DFT results

In2NP (P3m1), neutral P vacancy (site 1 of 2), 32-atom cell, from the pure elements by r2SCAN → energy of formation 1.26 eV
SrSnS2F (No. 129), neutral vacant Sr site (VSr), 40-atom supercell, referenced to the pure elements by PET-MAD-S 1.6 (machine-learned potential) → energy of formation 8.55 eV
Mg3Cd5S8 (No. 160), neutral Mg-on-Cd antisite (MgCd) (site 2 of 5), 48-atom supercell, referenced to the pure elements by PET-OMat-S+D3(BJ) (machine-learned potential) → energy of formation -1.64 eV
Nb4CoAs (No. 124), neutral vacant Co site (VCo), 24-atom supercell, referenced to the pure elements by PET-OMat-S (machine-learned potential) → energy of formation 2.36 eV
Ag4Al3 (Immm), neutral Ag vacancy (next to 6 Ag and 6 Al), 35-atom cell, Ag-rich by HSE06 (remark: doubtful: it includes the strain energy of another functional's geometry) → energy of formation 0.76 eV
Pt2SSe3, neutral Pt vacancy (next to 2 S and 4 Se) in a sheet, 24-atom cell, from the pure elements by HSE06 → energy of formation 4.11 eV
Pd2GeO6, neutral vacant O site (VO) (next to 1 Ge and 2 Pd) in a sheet, 27-atom supercell, referenced to the pure elements by PBEsol → energy of formation 2.27 eV
Sn3SiGe4 (No. 38), neutral vacant Ge site (VGe) (site 3 of 3), 32-atom supercell, referenced to the pure elements by LAK (remark: doubtful: it includes the strain energy of another functional's geometry) → energy of formation 1.57 eV
Zr5Ti3N4 (No. 25), neutral H at an interstitial site (H(i)), 36-atom supercell, referenced to the pure elements by PBEsol (remark: doubtful: a label or description may not fit the structure that was computed) → energy of formation -0.78 eV
Ge2Sb4STe7 (Cm), neutral Sb-on-Ge antisite (6-fold site), 42-atom cell, from the pure elements by HSE06 (remark: doubtful: it includes the strain energy of another functional's geometry) → energy of formation 0.22 eV
Sc4Sb3Te (Cmmm), neutral Sb vacancy (site 1 of 2), 32-atom cell, from the pure elements by PET-MAD-S 1.6 (machine-learned potential) → energy of formation 3.53 eV
Ga4PAs2Sb (No. 111), neutral As-on-Sb antisite (AsSb), 32-atom supercell, referenced to the pure elements by PBEsol → energy of formation -0.64 eV
TaWRu6 (No. 123), neutral B at an interstitial site (B(i)), 32-atom supercell, referenced to the pure elements by PBEsol → energy of formation -1.19 eV
Y6GaAs2Se3 (No. 12), neutral As-on-Se antisite (AsSe) (site 1 of 2), 36-atom supercell, referenced to the pure elements by HSE06 (remark: doubtful: it includes the strain energy of another functional's geometry) → energy of formation 0.56 eV
Ca2In8Ga (P4/mmm), neutral C interstitial, 33-atom cell, from the pure elements by MACE-MPA-0 (machine-learned potential) → energy of formation 2.44 eV
NaLa2TlTe4 (P2/m), neutral La interstitial, 32-atom cell, from the pure elements by HSE06 (remark: doubtful: it includes the strain energy of another functional's geometry) → energy of formation 0.39 eV
Be5Zn5S8Te2 (Cm), neutral Zn-on-Be antisite (site 3 of 5), 40-atom cell, from the pure elements by PET-OMAD-S (machine-learned potential) → energy of formation 0.38 eV
Zr3N (No. 167), neutral vacant Zr site (VZr), supercell of 32 atoms, under nitrogen-rich conditions by r2SCAN+rVV10 → energy of formation 2.45 eV
Cs2Mn3Te4 (No. 72), neutral vacant Mn site (VMn) (site 2 of 2), 36-atom supercell, referenced to the pure elements by r2SCAN (remark: not the ground state) → energy of formation 1.98 eV
CdHgSSe (Pmn21), neutral Hg-on-Cd antisite, 32-atom cell, from the pure elements by MS1 (remark: doubtful: it includes the strain energy of another functional's geometry) → energy of formation 0.87 eV
Cs3H2F (P-3m1), neutral H vacancy, 24-atom cell, from the pure elements by r2SCAN → energy of formation 0.93 eV
RaSrBr4 (No. 166), neutral interstitial Ra (Ra(i)), 24-atom supercell, referenced to the pure elements by r2SCAN → energy of formation 2.03 eV
SrPt4B (No. 191), neutral vacant Pt site (VPt) (6-fold site), 36-atom supercell, referenced to the pure elements by PET-MAD-S 1.6 (machine-learned potential) → energy of formation 1.02 eV
Mg2Zn3SSe4 (R3m), neutral Mg vacancy (site 2 of 2), 40-atom cell, from the pure elements by PBEsol (remark: doubtful) → energy of formation 4.65 eV
Mn2InTaO6 (No. 146), neutral Ta-on-Mn antisite (TaMn) (6-fold site), 40-atom supercell, referenced to the pure elements by PBEsol → energy of formation 0.40 eV
copper(I) telluride (No. 12), neutral vacant Cu site (VCu) (9-fold site), supercell of 24 atoms, under tellurium-rich conditions by r2SCAN+D3(BJ) → energy of formation 0.20 eV
Pd8AgZn2 (No. 12), neutral Ag-on-Pd antisite (AgPd) (site 1 of 4), 33-atom supercell, referenced to the pure elements by PBEsol → energy of formation 0.12 eV
ZrWN2 (No. 187), neutral interstitial W (W(i)), 32-atom supercell, referenced to the pure elements by r2SCAN+SOC (remark: doubtful: it includes the strain energy of another functional's geometry) → energy of formation 3.77 eV
RuRh5Pd2 (No. 139), neutral vacant Rh site (VRh) (next to 8 Rh and 4 Ru), 32-atom supercell, referenced to the pure elements by PBEsol → energy of formation 2.50 eV
Zr2Ta2MoC5 (No. 12), neutral Mo-on-Ta antisite (MoTa), 30-atom supercell, referenced to the pure elements by r2SCAN+SOC (remark: doubtful: it includes the strain energy of another functional's geometry) → energy of formation 1.57 eV
CsLaSTe (No. 160), neutral vacant Cs site (VCs), 28-atom supercell, referenced to the pure elements by PBEsol → energy of formation 2.76 eV
Sn6Ge7Si3 (Pm), neutral Sn vacancy (site 2 of 6), 32-atom cell, from the pure elements by r2SCAN+SOC (remark: doubtful: it includes the strain energy of another functional's geometry) → energy of formation 1.97 eV